When an O atom (bonded to 1 In, 1 Ga and 1 Zn; 2.88 Å from the defect) at interstitial H (charge +1; as a hydroxyl; nearest metals In at 2.5 Å, In at 2.7 Å, In at 2.7 Å, Ga at 2.7 Å and Ga at 2.8 Å) in amorphous InGaZnO4 is calculated with LAK on r2SCAN geometries (remark: such values missed their lab check; a learned potential made the glass), the nuclear quadrupole coupling constant C_Q of ¹⁷O is 5.10 MHz.